Relaxed structures from a DFT study of atomic I adsorbed on Al/Sc-terminated Al3Sc(111) precovered with 6.0 I per nm²

They can include metastable forms and reference structures, such as a clean host or a free molecule. Learned potentials proposed many of the starting structures, and made any amorphous part.

A slab (Al48I8Sc16), relaxed in rev-vdW-DF2 with the first 32 atoms held:
72
Lattice="11.5808 0 0 -5.7904 10.0292 0 0 0 22.5" pbc="T T F"
Sc 0 0 6
Al 2.895 0 6
Sc 5.79 0 6
Al 8.686 0 6
Al -1.448 2.507 6
Al 1.448 2.507 6
Al 4.343 2.507 6
Al 7.238 2.507 6
Sc -2.895 5.015 6
Al 0 5.015 6
Sc 2.895 5.015 6
Al 5.79 5.015 6
Al -4.343 7.522 6
Al -1.448 7.522 6
Al 1.448 7.522 6
Al 4.343 7.522 6
Al 1.448 0.836 8.364
Al 4.343 0.836 8.364
Al 7.238 0.836 8.364
Al 10.133 0.836 8.364
Sc 0 3.343 8.364
Al 2.895 3.343 8.364
Sc 5.79 3.343 8.364
Al 8.686 3.343 8.364
Al -1.448 5.85 8.364
Al 1.448 5.85 8.364
Al 4.343 5.85 8.364
Al 7.238 5.85 8.364
Sc -2.895 8.358 8.364
Al 0 8.358 8.364
Sc 2.895 8.358 8.364
Al 5.79 8.358 8.364
Al 0.002 1.652 10.685
Al -1.46 4.203 10.723
Al 4.316 4.178 10.723
Al 7.256 4.188 10.685
Al 2.897 6.666 10.685
Al -4.37 9.193 10.723
Al -1.429 9.202 10.685
Al 1.435 9.217 10.723
Sc 2.881 1.651 10.782
Al 5.78 1.685 10.783
Sc 8.697 1.694 10.782
Al 1.431 4.181 10.783
Al -2.905 6.7 10.783
Sc 0.011 6.709 10.782
Sc 5.776 6.665 10.782
Al 4.326 9.195 10.783
Sc 5.754 0.011 13.137
Al 8.609 0.033 13.116
Sc 11.553 0.027 13.138
Al 1.399 2.542 13.137
Al 7.184 2.532 13.137
Al -1.335 2.578 13.055
Al 4.276 2.558 13.116
Al 5.786 4.882 13.055
Al -0.077 5.047 13.116
Sc 2.868 5.041 13.137
Sc 8.649 5.026 13.137
Al -1.501 7.547 13.137
Al 1.56 7.592 13.055
Al 4.294 7.557 13.137
Al 7.171 7.572 13.116
Al -2.899 9.896 13.056
I 1.71 0.687 15.464
I 5.292 1.813 15.539
I 8.946 3.191 15.464
I 1.076 4.542 15.539
I 4.605 5.702 15.464
I -3.394 6.827 15.539
I 0.261 8.206 15.464
I 3.972 9.556 15.539

A slab (Al48I8Sc16), relaxed in rev-vdW-DF2 with the first 32 atoms held:
72
Lattice="11.5808 0 0 -5.7904 10.0292 0 0 0 22.5" pbc="T T F"
Sc 0 0 6
Al 2.895 0 6
Sc 5.79 0 6
Al 8.686 0 6
Al -1.448 2.507 6
Al 1.448 2.507 6
Al 4.343 2.507 6
Al 7.238 2.507 6
Sc -2.895 5.015 6
Al 0 5.015 6
Sc 2.895 5.015 6
Al 5.79 5.015 6
Al -4.343 7.522 6
Al -1.448 7.522 6
Al 1.448 7.522 6
Al 4.343 7.522 6
Al 1.448 0.836 8.364
Al 4.343 0.836 8.364
Al 7.238 0.836 8.364
Al 10.133 0.836 8.364
Sc 0 3.343 8.364
Al 2.895 3.343 8.364
Sc 5.79 3.343 8.364
Al 8.686 3.343 8.364
Al -1.448 5.85 8.364
Al 1.448 5.85 8.364
Al 4.343 5.85 8.364
Al 7.238 5.85 8.364
Sc -2.895 8.358 8.364
Al 0 8.358 8.364
Sc 2.895 8.358 8.364
Al 5.79 8.358 8.364
Al 0.011 1.653 10.727
Al 5.801 1.653 10.727
Al -1.464 4.195 10.688
Al 4.327 4.195 10.688
Al -2.909 6.669 10.725
Al 2.881 6.668 10.726
Al -1.434 9.208 10.684
Al 4.357 9.208 10.684
Sc 2.918 1.677 10.781
Sc 8.708 1.676 10.781
Al 1.44 4.169 10.781
Al 7.231 4.169 10.781
Sc -0.028 6.687 10.778
Sc 5.762 6.687 10.777
Al -4.343 9.185 10.779
Al 1.447 9.185 10.779
Al -1.566 7.593 13.049
Al 4.225 7.593 13.049
Al 1.432 2.44 13.117
Al 7.222 2.44 13.116
Al -1.346 2.574 13.061
Al 4.445 2.574 13.061
Al -0.005 4.965 13.127
Sc 2.894 4.986 13.143
Al 5.785 4.965 13.127
Sc 8.684 4.986 13.143
Al 1.452 7.462 13.105
Al 7.242 7.461 13.105
Al -2.906 9.979 13.14
Sc -0.014 10.002 13.142
Al 2.885 9.978 13.14
Sc 5.776 10.002 13.142
I 4.335 1.15 15.478
I 10.127 1.15 15.478
I 1.567 3.688 15.544
I 7.358 3.688 15.544
I -1.452 6.162 15.457
I 4.337 6.162 15.457
I -4.478 8.7 15.541
I 1.312 8.701 15.541

A slab (Al48I8Sc16), relaxed in rev-vdW-DF2 with the first 32 atoms held:
72
Lattice="11.5808 0 0 -5.7904 10.0292 0 0 0 22.5" pbc="T T F"
Sc 0 0 6
Al 2.895 0 6
Sc 5.79 0 6
Al 8.686 0 6
Al -1.448 2.507 6
Al 1.448 2.507 6
Al 4.343 2.507 6
Al 7.238 2.507 6
Sc -2.895 5.015 6
Al 0 5.015 6
Sc 2.895 5.015 6
Al 5.79 5.015 6
Al -4.343 7.522 6
Al -1.448 7.522 6
Al 1.448 7.522 6
Al 4.343 7.522 6
Al 1.448 0.836 8.364
Al 4.343 0.836 8.364
Al 7.238 0.836 8.364
Al 10.133 0.836 8.364
Sc 0 3.343 8.364
Al 2.895 3.343 8.364
Sc 5.79 3.343 8.364
Al 8.686 3.343 8.364
Al -1.448 5.85 8.364
Al 1.448 5.85 8.364
Al 4.343 5.85 8.364
Al 7.238 5.85 8.364
Sc -2.895 8.358 8.364
Al 0 8.358 8.364
Sc 2.895 8.358 8.364
Al 5.79 8.358 8.364
Sc 8.703 1.674 10.697
Al -1.459 4.215 10.749
Al 1.451 4.175 10.676
Al 4.33 4.182 10.661
Al 2.895 6.668 10.665
Al -1.445 9.192 10.711
Al 0.017 1.65 10.787
Sc 2.903 1.68 10.805
Al 5.789 1.659 10.771
Al 7.247 4.197 10.758
Al -2.898 6.711 10.755
Sc 0 6.686 10.813
Sc 5.777 6.673 10.798
Al -4.34 9.197 10.785
Al 1.443 9.184 10.768
Al 4.371 9.194 10.767
Al 7.227 2.511 12.981
Al -1.411 2.583 13.033
Sc 2.89 4.996 13.022
Al 2.867 10 13.016
Al 1.407 2.585 13.12
Al 4.366 2.578 13.123
Al 0.043 4.941 13.14
Al 5.725 4.937 13.13
Al 1.513 7.477 13.133
Al 4.236 7.504 13.123
Al -4.305 7.56 13.058
Al -1.532 7.59 13.119
Al -2.886 9.94 13.131
Sc 8.654 5.034 13.238
Sc 0.005 10.013 13.217
Sc 11.515 0.01 13.331
I 1.709 1.031 15.472
I 5.274 1.667 15.538
I 9.627 1.668 15.525
I -1.111 5.751 15.502
I 6.949 4.926 15.58
I 5.251 8.145 15.559
I 1.285 8.6 15.564
I 2.831 4.88 15.778
